First-principles data

Crystal; System; Functional; Y-O distance (bond to the leaving group) [Å]
intermediate in the aqueous cleavage of the Y-O bond of Y(OH)2(H2O)-OSi(OH)3 (a cluster model of a silicate of Y) by H2O2 (keeping its O-O bond); "3 further explicit waters, etchant at 1 mol/L, a path on which the metal first binds the new group; at this point: with the bond whole and a new group other than water on the metal"; B3LYP-D4/C-PCM; 2.273